AlZn2Au4Sc in R-3m by DFT-r2SCAN -> color coordinate L* 85, a* coordinate in CIELAB color space 0.00, b* value 2, CIE 1976 a,b chroma 2
AgRuTi4 in P4/mmm by DFT-r2SCAN -> color coordinate L* 81, a* coordinate in CIELAB color space -1, b* value 3, CIE 1976 a,b chroma 3